Simulation summary

At the r2SCAN+rVV10 level, a free-standing (011) slab of polar orthorhombic (Pca21) Hf0.5Zr0.5O2 with 8 cation layers ([001] polar axis, Hf and Zr on alternating atomic planes, coverage per 37 Å² of 2 OH⁻ (positive face) and 2 H⁺ (negative face)) (remark: not checked against measurements; includes the effect of the field from its faces' net charge) shows a slab energy in excess of the bulk crystal and free H2O at 0 K, divided by the total area of both surfaces of 1.196 J m⁻² and an energy with respect to the bulk monoclinic (P21/c) phase and isolated H2O at 0 K of 388.5 meV per cation.
According to r2SCAN+rVV10, a freestanding ZrO2 membrane with (111) faces and 5 cation layers, derived from the cubic Fm-3m polymorph (H2O uptake: 4 per 45 Å² per face) (remark: not checked against measurements; the film left that phase as it relaxed, and what it became depends on the search) has a slab energy in excess of the bulk crystal and free H2O at 0 K, divided by the total area of both surfaces of -0.575 J m⁻² and an energy with respect to the bulk monoclinic (P21/c) phase and isolated H2O at 0 K of -22.1 meV per cation.
According to r2SCAN on r2SCAN+rVV10 geometries, a free-standing (100) slab of tetragonal (P42/nmc) HfO2 with 8 cation layers (clean surfaces, biaxial strain ε = -3%, indices of the 3.6 × 3.6 × 5.2 Å bulk cell) (remark: not checked against measurements; the film left that phase as it relaxed, and what it became depends on the search) has a slab excess energy over the equally strained bulk, divided by the combined area of both faces of 1.150 J m⁻², an E − E_bulk(monoclinic P21/c, unstrained) of 538.0 meV per cation and a vacuum-level difference ΔE_vac between the two sides (absolute value) of 0.00 eV.